Computed values

A Zn atom (bonded to 4 O; 2.75 Å from the defect) at an O vacancy holding two H (charge 0; as two H on metals; the missing O was bonded to 1 In and 3 Zn; nearest metals Zn at 1.8 Å, In at 1.8 Å, Zn at 2.2 Å, Zn at 2.7 Å and In at 3.2 Å) in indium zinc oxide (amorphous, 1 In per 2 Zn) was studied in LAK on r2SCAN geometries (remark: such values missed their lab check; a learned potential made the glass), where its electric quadrupole interaction constant C_Q(⁶⁷Zn) equals 25.3 MHz.